Computed values

Within HISS, Ga5Al2As4Sb3 [No. 160] (-1% equibiaxial strain in (10-10)) is found to have a cell volume per atom of 24.7 Å³/atom. Within PBEsol, LaCoH6 [No. 166] (-1.5% equibiaxial strain in (0001)) is found to have a cell volume per atom of 7.8 Å³/atom.